## amorphous InGaZnO4 bearing 6.9 OH groups per square nanometer, surface Ga atom (bonded to 4 O, and to O of the adsorbate; 2.4 Å below the adsorbate-free surface's top heavy atom) beside intact adsorbed acetic acid, areal coverage of 0.86 per square nanometer
PBEsol ΔSCF on r²SCAN+rVV10 geometries results
remark: its lab check passed, but had no case like this; one small patch, and a learned potential made the glass; the surface is metastable, as it has a lower form
core-level Ga 2p3/2 binding-energy shift (relative to the substrate's own line): 0.60 eV